Calculated properties

When the initial uptake of tricarbonyl(trimethylenemethane)ruthenium after the inhibitor bis(dimethylamino)dimethylsilane (100 Pa; a layer with a one-molecule gap in each cell wherever it stays, which leaves Co(0001) and SiOCH with none) on bare Co(0001) versus methylated amorphous SiO2 (a model of SiOCH), with 2.8 Si-CH3 and 1.4 OH per nm² (precursor at 10 Pa) is calculated with transition-state theory on rev-vdW-DF2//r2SCAN+rVV10 (no better than guessing on published processes) (remark: this method missed its lab check on sticking probabilities; first steps on ideal surfaces, not a film's selectivity; one patch of a glass that a learned potential made; the slab may have a lower form; this approach missed its lab check on selectivity; uptake on Co(0001) may be too high; uptake on SiOCH may be too low), the decadic logarithm of the uptake rate ratio r(Co(0001))/r(SiOCH) at 150 °C is 11.3.